## arsenic pentachloride (AsCl₅) in Pmmn, No. 59
r2SCAN results
formation enthalpy: -0.58 eV atom⁻¹

## Ba₂GaSn₃H in P3m1, No. 156
r2SCAN+rVV10 results
formation enthalpy: -0.67 eV atom⁻¹

## Cu₂Nb₈O₂₁ in C2/m, No. 12
r2SCAN+rVV10 results
formation enthalpy: -2.70 eV atom⁻¹

## Rb2LiTeI in P4/nmm
r2SCAN results
formation enthalpy: -1.42 eV atom⁻¹

## magnesium orthostannate (Mg₂SnO₄) in R3m, No. 160
r2SCAN results
formation enthalpy: -2.44 eV atom⁻¹

## Na₂BaNiSi₃ in Cmcm, No. 63
r2SCAN+rVV10 results
formation enthalpy: -0.26 eV atom⁻¹

## Zr₆RuBi₂ in P6̄2m, No. 189
r2SCAN results
formation enthalpy: -0.45 eV atom⁻¹

## InAl₂N₃ in P6₃mc, No. 186
r2SCAN+rVV10 results
formation enthalpy: -1.06 eV atom⁻¹